{"compound": "NbOI2-type phase of monolayer NbOI2", "system": "at +2% biaxial strain, relaxed from a polar start", "method": "DFT (LDA)", "remark": "not checked against measurements", "lattice constant along the metal-oxygen chain axis [Å]": 3.910, "lattice constant along the halogen-bridged axis [Å]": 7.550, "distance between the top and bottom atomic planes [angstrom]": 4.48, "metal dimerization (long minus short metal-metal distance across the halogen bridges) [Å]": 1.253, "2D electric polarization in the plane of the sheet [pC/m]": 120, "effective charge per metal atom averaged over the polar displacement [e]": 9.7}
{"compound": "monolayer NbOBr2 (NbOI2 type)", "system": "at -2% strain along the metal-oxygen chain axis with the other axis held, relaxed from a polar start", "method": "DFT (LDA)", "remark": "not checked against measurements; it has no polar well", "lattice constant along the metal-oxygen chain axis [Å]": 3.738, "lattice constant along the halogen-bridged axis [Å]": 6.903, "distance between the top and bottom atomic planes [angstrom]": 4.15, "metal dimerization (long minus short metal-metal distance across the halogen bridges) [Å]": 0.958, "2D stress along the metal-oxygen chain axis (positive if tensile) [N/m]": -4.53, "2D stress along the halogen-bridged axis (positive if tensile) [N/m]": 0.05}
{"compound": "monolayer NbOCl2 (NbOI2 type)", "system": "at +4% biaxial strain, relaxed from a polar start", "method": "DFT (LDA)", "remark": "not checked against measurements", "lattice constant along the metal-oxygen chain axis [Å]": 3.974, "lattice constant along the halogen-bridged axis [Å]": 6.854, "distance between the top and bottom atomic planes [angstrom]": 3.77, "metal dimerization (long minus short metal-metal distance across the halogen bridges) [Å]": 0.869, "2D electric polarization in the plane of the sheet [pC/m]": 208, "effective charge per metal atom averaged over the polar displacement [e]": 9.0}